Crystal, System, Functional, Remark, Result
(110)-cut slab of alpha-PbO₂-type SnO₂ (Pbcn) with 4 cationic layers and vacuum on both sides, "indexing cell 4.7 Å × 5.7 Å × 5.2 Å, HF uptake of 2 per 39 Å² per side", r2SCAN+rVV10, not checked against measurements, "mean cation Bader charge in cation layer 1 (counted from the surface, mean of both faces) 2.61 e; mean cation Bader charge in cation layer 2 (counted from the surface, mean of both faces) 2.60 e"
"excess Fe atom dissolved in methylated organosilicate (SiCOH), one –CH3 per Si", Fermi level in the centre of the gap, r²SCAN, not checked against measurements; the glass is a bond-switching model; a higher charge may be more stable, most stable charge state 1 e
"In-Ga-Zn oxide (amorphous, 4:2:3 metal atomic ratio)", "Zn atom (bonded to 4 O; 3.68 Å from the defect) at an O vacancy holding one H (charge -1; as H on metal; the missing O was bonded to 1 In, 1 Ga and 1 Zn; nearest metals Ga at 1.8 Å, Zn at 2.5 Å, In at 2.6 Å, Zn at 3.0 Å and In at 3.5 Å)", LAK on r2SCAN geometries, "such values missed their lab check; a learned potential made the glass; it may ionize in a larger cell; metals trap two of the electrons, and in HSE06 such forms are almost never as stable as charge +1", quadrupole coupling C_Q of ⁶⁷Zn 26.3 MHz
O-site N in amorphous In-Ga mixed oxide ([In]:[Ga] = 1:5), "arithmetic mean of 3 sites, each with 1 In and 2 Ga adjacent to the defect anion, EF at the CB edge, μ set by ½N₂ and ½O₂", HSE, "a learned potential made the glass; not checked against measurements, and a related check on crystals missed", formation energy (charge -1) 3.57 eV